Calculated properties

HfZr5N6 (P-62m) by v2-sregTM -> near-Fermi-level density of states (DOS, window half-width ≈ 0.4 eV) 0.589 states/eV per atom
Sr2Mg4Sn3Bi (P-4m2) by r2SCAN+SOC -> near-Fermi-level density of states (DOS, window half-width ≈ 0.4 eV) 0.147 states/eV per atom
IrFe3Ru5 (Imm2) by r2SCAN -> near-Fermi-level density of states (DOS, window half-width ≈ 0.4 eV) 0.975 states/eV per atom, spin polarisation of the electronic states near the Fermi level -20.37 %, largest single-site spin moment (m_max) 2.868 μB
D022 NbAl3 (I4/mmm), W substituting for Al (site 2 of 2), 1 in 27 by r2SCAN+rVV10 -> near-Fermi-level density of states (DOS, window half-width ≈ 0.4 eV) 0.298 states/eV per atom
NbMn4In (F-43m) by PBEsol -> near-Fermi-level density of states (DOS, window half-width ≈ 0.4 eV) 1.157 states/eV per atom, spin polarisation of the electronic states near the Fermi level 34.19 %, largest single-site spin moment (m_max) 0.832 μB
Hf5Ru4Zn (P4/mmm), neutral hafnium monovacancy (site 1 of 3), periodic cell with 40 atoms by optB88-vdW -> near-Fermi-level density of states (DOS, window half-width ≈ 0.4 eV) 0.366 states/eV per atom
Mg2YAg (Cmcm), neutral yttrium antisite on the magnesium site, periodic cell with 32 atoms by HSE06 -> near-Fermi-level density of states (DOS, window half-width ≈ 0.4 eV) 0.545 states/eV per atom
Pd3Pb2Se2 (R-3m), neutral lead self-interstitial, periodic cell with 28 atoms by PBEsol -> near-Fermi-level density of states (DOS, window half-width ≈ 0.4 eV) 0.316 states/eV per atom
Ti2TaC2N (P-3m1), neutral nitrogen antisite on the carbon site, periodic cell with 24 atoms by PBEsol -> near-Fermi-level density of states (DOS, window half-width ≈ 0.4 eV) 0.356 states/eV per atom
Ti3Ir2Pd (P4/mmm), neutral titanium antisite on the palladium site, periodic cell with 24 atoms by PBEsol -> near-Fermi-level density of states (DOS, window half-width ≈ 0.4 eV) 1.089 states/eV per atom
L10 AuCu by r2SCAN -> near-Fermi-level density of states (DOS, window half-width ≈ 0.4 eV) 0.291 states/eV per atom
beta-Nb2C, boron incorporated on the carbon sublattice (site 1 of 2), 4.17% B doping by HISS (remark: doubtful: the cell isn't fully relaxed) -> near-Fermi-level density of states (DOS, window half-width ≈ 0.4 eV) 0.321 states/eV per atom
AuBi2As (R3m), Pb substituting for As, 1 in 7 by PBEsol -> near-Fermi-level density of states (DOS, window half-width ≈ 0.4 eV) 0.445 states/eV per atom
Ag3Ge (P63/mmc) by r2SCAN -> near-Fermi-level density of states (DOS, window half-width ≈ 0.4 eV) 0.266 states/eV per atom
TaNb3Cr8 (P-4m2) by LAK -> near-Fermi-level density of states (DOS, window half-width ≈ 0.4 eV) 0.933 states/eV per atom
NbVC (P3m1), S substituting for C (next to 6 V), 1 in 12 by r2SCAN -> near-Fermi-level density of states (DOS, window half-width ≈ 0.4 eV) 0.538 states/eV per atom
LTO La2CuO4, hafnium incorporated on the copper sublattice, 1 out of 4 by HSE06 -> near-Fermi-level density of states (DOS, window half-width ≈ 0.4 eV) 0.088 states/eV per atom
GdCo3Ga2 (P6/mmm), neutral gadolinium monovacancy (6-fold site), periodic cell with 36 atoms by r2SCAN -> near-Fermi-level density of states (DOS, window half-width ≈ 0.4 eV) 0.656 states/eV per atom, spin polarisation of the electronic states near the Fermi level -24.53 %, largest single-site spin moment (m_max) 6.896 μB
ScCu4Al (F-43m), zinc incorporated on the aluminum sublattice, 1 out of 4 by LDA -> near-Fermi-level density of states (DOS, window half-width ≈ 0.4 eV) 0.359 states/eV per atom
YSb4Te7 (P-3m1), manganese incorporated on the antimony sublattice (6-fold site), 1 out of 12 by PBEsol -> near-Fermi-level density of states (DOS, window half-width ≈ 0.4 eV) 0.389 states/eV per atom, spin polarisation of the electronic states near the Fermi level -2.74 %, total magnetic moment per cell 4.928 μB, largest single-site spin moment (m_max) 4.663 μB
NbSe2 (P-6m2) by r2SCAN+D3(BJ) -> near-Fermi-level density of states (DOS, window half-width ≈ 0.4 eV) 0.724 states/eV per atom
NbIr (Pmma), copper incorporated on the niobium sublattice (site 2 of 2), 1 out of 12 by r2SCAN -> near-Fermi-level density of states (DOS, window half-width ≈ 0.4 eV) 0.732 states/eV per atom
Y6CuSe3S2 (C2/m), nitrogen incorporated on the sulfur sublattice, 1 out of 8 by r2SCAN -> near-Fermi-level density of states (DOS, window half-width ≈ 0.4 eV) 0.393 states/eV per atom
Ti2Ge (P4/nmm), neutral titanium self-interstitial, periodic cell with 24 atoms by PBEsol -> near-Fermi-level density of states (DOS, window half-width ≈ 0.4 eV) 0.896 states/eV per atom
TiCuAl5 (R3m) by MS0 -> near-Fermi-level density of states (DOS, window half-width ≈ 0.4 eV) 0.549 states/eV per atom
6R-TaS2, calcium incorporated on the tantalum sublattice (site 2 of 2), 1 out of 8 by rVV10 -> near-Fermi-level density of states (DOS, window half-width ≈ 0.4 eV) 0.418 states/eV per atom
Pd4Ga3Ge (R3) by SG4 -> near-Fermi-level density of states (DOS, window half-width ≈ 0.4 eV) 0.222 states/eV per atom
Ca2Au4AgGa3 (P-4m2) by TPSS -> near-Fermi-level density of states (DOS, window half-width ≈ 0.4 eV) 0.404 states/eV per atom
Ti3Rh2Pt2 (C2/m), aluminum incorporated on the platinum sublattice, 1 out of 8 by r2SCAN -> near-Fermi-level density of states (DOS, window half-width ≈ 0.4 eV) 0.779 states/eV per atom
GdOs2Si2 (I4/mmm), ruthenium incorporated on the osmium sublattice, 1 out of 10 by PBEsol -> near-Fermi-level density of states (DOS, window half-width ≈ 0.4 eV) 0.596 states/eV per atom, spin polarisation of the electronic states near the Fermi level -8.06 %, total magnetic moment per cell 35.28 μB, largest single-site spin moment (m_max) 7.009 μB
CaNb11Au4 (Cc), distant pair by OFR2 -> near-Fermi-level density of states (DOS, window half-width ≈ 0.4 eV) 1.009 states/eV per atom
Sc4ZnS2 (Cmcm), neutral zinc monovacancy, periodic cell with 28 atoms by r2SCAN -> near-Fermi-level density of states (DOS, window half-width ≈ 0.4 eV) 0.659 states/eV per atom